Computed values

Formula	Method	Remark	Formation energy when neutral (from O2 gas, α-B and N2 gas) [eV]
substitutional O on the B site next to V_N in suspended monolayer h-BN	rev-vdW-DF2	the same atoms are lower as another defect; not checked against measurements	8.98